First-principles data

monoclinic Ag4Si2Te5Se (No. 8) was studied in DFT (PBEsol), where its formation energy referenced to the Imm2 phases of Ag2SiTe3 and Ag2SiSe3 equals 15.28 meV atom⁻¹.